Computed values

## RbTl2TaF8 (P2/m, no. 10)
r2SCAN results
E_form: -2.91 eV per atom

## Zr5Te (C2/m, no. 12)
r2SCAN results
E_form: -0.25 eV per atom

## BaCu2P2S6 (P-1)
r2SCAN results
E_form: -0.75 eV per atom

## Mg8AuGa2 (C2/m, no. 12)
r2SCAN results
E_form: -0.21 eV per atom